DFT results

With r2SCAN+rVV10, we obtain for the reaction Si-O + HBr → Si-Br + H-O of one molecule with one Si-O bond in non-crystalline SiO2 of normal mass density from a bond-switching simulation (pre-reaction complex, site: 1.63 Å Si–O bond selected for low product energy, Si coordinated by 4 O, leaving O by 2 Si, angle to the bond 133°) (remark: the glass is a bond-switching model) a r(Si_attacked–O_leaving) of 1.64 Å, an interatomic distance from the attacked Si center to the Br of the reacting molecule of 4.14 Å, a distance between the attacking molecule's bromine and the transferring hydrogen of 1.43 Å and an O(leaving)–H(transferred) distance of 1.99 Å.